compound; space group; system; method; remark; isotropic ⁶⁹Ga hyperfine coupling a [MHz]; axial ⁶⁹Ga hyperfine coupling b (A∥ = a + 2b) [MHz]
wurtzite GaN; P6_3mc; Mn–As complex (Mn_Ga–As_N), charge 0, spin 2, about C3v symmetry, nucleus: Ga with 4 N at 1.92 to 1.96 Å, 3.26 Å from the atom with the most spin, mean of 6 alike; r2SCAN on HSE06 geometries; "the isotropic part lacks core polarization; in a test radical the isotropic part was over 25% off the all-electron value"; 20.5; 1.08
beta-Ga2O3; C2/m; In on Ga's site next to interstitial O, charge -1, spin 1/2, on the Ga site with 6 O at a mean 2.00 Å, about C1 symmetry, nucleus: Ga with 6 O at 1.92 to 2.13 Å, 2.68 Å from the atom with the most spin; DD-PBE0 on HSE06 geometries; "this charge is never the stable one; the isotropic part lacks core polarization"; -19.5; -0.47